Simulation summary

PET-OMat-S (machine-learned potential) run on NiPtFe6 (space group P4/mmm) (remark: doubtful: it relaxed to a cell whose proportions differ from the given one's by over 8%) finished: elastic constant C44 = 95.94 GPa, isotropic Poisson ratio (VRH) = 0.338, polycrystalline P-wave velocity = 4.488 km s⁻¹, transverse wave speed c_T in a polycrystalline solid = 2.219 km s⁻¹, elastic-constant Debye temperature T_D = 321.6 K
MACE-MPA-0 (machine-learned potential) run on WNb6C2N5 (space group P3m1) finished: elastic constant C44 = 83.86 GPa
SevenNet-l3i5 (machine-learned potential) run on Sn2TeS (space group P4/mmm), on the lattice of Pb2TeS finished: elastic constant C44 = 12.56 GPa, isotropic Poisson ratio (VRH) = 0.226, polycrystalline P-wave velocity = 3.160 km s⁻¹, transverse wave speed c_T in a polycrystalline solid = 1.879 km s⁻¹, elastic-constant Debye temperature T_D = 196.1 K
PET-OMat-S (machine-learned potential) run on Bi2CoGeO6 (space group R3) finished: elastic constant C44 = 34.03 GPa
PBE run on CuRe (space group P4/mmm) finished: elastic constant C44 = 129.2 GPa
PET-OMAD-S+D3(BJ) (machine-learned potential) run on BiVLi2O6 (space group R3) finished: elastic constant C44 = 32.08 GPa, isotropic Poisson ratio (VRH) = 0.266, polycrystalline P-wave velocity = 4.889 km s⁻¹, transverse wave speed c_T in a polycrystalline solid = 2.760 km s⁻¹, elastic-constant Debye temperature T_D = 417.5 K
PET-MAD-S 1.6 (machine-learned potential) run on CuLiIBr (space group R3m) finished: elastic constant C44 = 5.80 GPa
PET-OMat-S (machine-learned potential) run on AgAl2Sr (space group P4/mmm) finished: elastic constant C44 = 39.50 GPa, isotropic Poisson ratio (VRH) = 0.285
SevenNet-0 (machine-learned potential) run on Al7P3As2Sb2 (space group R3m) finished: elastic constant C44 = 19.29 GPa, isotropic Poisson ratio (VRH) = 0.330, estimated Vickers hardness (empirical correlation) = 3.846 GPa, polycrystalline P-wave velocity = 5.465 km s⁻¹, transverse wave speed c_T in a polycrystalline solid = 2.755 km s⁻¹, elastic-constant Debye temperature T_D = 319.4 K
PBE run on cubic niobium carbide finished: elastic constant C44 = 166.5 GPa [lab value: C44 = 150 GPa (rock salt, single crystal)]
PBE run on TiSi3Ge4 (space group P-43m) finished: elastic constant C44 = 25.20 GPa
PET-OMAD-S (machine-learned potential) run on Mo2Nb (space group P-3m1) finished: elastic constant C44 = 91.72 GPa, isotropic Poisson ratio (VRH) = 0.349, polycrystalline P-wave velocity = 5.726 km s⁻¹, transverse wave speed c_T in a polycrystalline solid = 2.758 km s⁻¹, elastic-constant Debye temperature T_D = 366.6 K
SevenNet-0 (machine-learned potential) run on AlLuSc2O6 (space group R3) finished: elastic constant C44 = 85.35 GPa, isotropic Poisson ratio (VRH) = 0.304, polycrystalline P-wave velocity = 7.182 km s⁻¹, transverse wave speed c_T in a polycrystalline solid = 3.808 km s⁻¹, elastic-constant Debye temperature T_D = 561.1 K
MACE-MPA-0 (machine-learned potential) run on Ni2PdSi3 (space group P4mm) finished: elastic constant C44 = 75.56 GPa
MACE-MPA-0 (machine-learned potential) run on K2ClBr (space group P4/mmm), on the lattice of Tl2ClBr finished: elastic constant C44 = 0.69 GPa, isotropic Poisson ratio (VRH) = 0.323
PET-OMat-S (machine-learned potential) run on ZnSiS3 (space group R3c) finished: elastic constant C44 = 17.59 GPa, isotropic Poisson ratio (VRH) = 0.344, polycrystalline P-wave velocity = 5.763 km s⁻¹, transverse wave speed c_T in a polycrystalline solid = 2.810 km s⁻¹, elastic-constant Debye temperature T_D = 363.3 K